- Heusler Cu2NiSn: r2SCAN+rVV10 cohesive energy 4.11 eV atom⁻¹
- L21 Ni2TaAl, based on the r2SCAN crystal structure: RPA cohesive energy 5.36 eV atom⁻¹